Calculated properties

Sr5Mg4Zn (P4/mmm), Ga_Zn center, 1-in-4 replacement
functional: r2SCAN meta-GGA
density of states within about 0.4 eV of the Fermi level: 0.798 states/eV per atom

Ni2Se3 (R-3c), V_Ni^0 center, 30-atom supercell
functional: vdW-DF-cx
density of states within about 0.4 eV of the Fermi level: 0.632 states/eV per atom

ScZr4N5(1 1 0) (I4/m), thickness t = 20.3 Å
functional: DFT (PBEsol)
work function: 2.4 eV

TeAsCl (P3m1), 2D sheet, 1L nanosheet
functional: HISS
mean electron mass: 0.17 electron masses

Mg2YNi (Cmcm), (110) surface, 11.1 Å film
functional: r2SCAN meta-GGA
mean distance to the nearest neighbour: 2.659 Å
distance between the film's outermost nuclei: 10.12 Å
shortest distance between two atoms: 2.556 Å

Fe4Pd4Ni(0 0 1) (I4/mmm), thickness t = 3.6 Å
functional: HISS
remark: doubtful: it includes the strain energy of another functional's geometry
surface energy: 1.4 J/m²

KNa2NiO2 (I4/mmm), V_Ni^0 center, 30-atom supercell
functional: r2SCAN meta-GGA
density of states within about 0.4 eV of the Fermi level: 0.198 states/eV per atom
spin polarisation near the Fermi level: -99.13 %
net spin moment of the cell: 5 μB
largest spin moment on one atom: 0.953 μB

Ta2MoVS8 (Pmm2), H_i^0 center, 24-atom supercell
functional: rVV10
density of states within about 0.4 eV of the Fermi level: 0.489 states/eV per atom
spin polarisation near the Fermi level: -0.74 %
net spin moment of the cell: 0.394 μB
largest spin moment on one atom: 0.148 μB

RbMgBi(1 0 0) (P4/nmm), thickness t = 9.9 Å
functional: revTPSS
electron affinity: 2.6 eV

LaNiBi (F-43m), (110) surface, 7.0 Å film
functional: rMS-RPBEl
work function: 3.2 eV

Zr4CuC2N (R-3m), neutral Cu vacancy, 32-atom cell
functional: HSE06 hybrid DFT
density of states within about 0.4 eV of the Fermi level: 0.412 states/eV per atom

InBiS (C2/m)
functional: r²SCAN+D3(BJ)
energy of formation: -0.5 eV per atom